DFT results

We ran HSE06 on HgZn2Be2S5 (Cmc21) and found that its theoretical bandgap is 3.37 eV.